DFT results

compound; case; theory; remark; dopant-induced shift of the electron Schottky barrier [eV]
N substituting for Si at the NiSi(212)/Si(001) interface; 1.69×10¹⁴ cm⁻²; HSE06; "another sort of site lies lower; a coarse k-mesh; an idealized interface; the same calculation in r2SCAN failed its lab check"; 0.00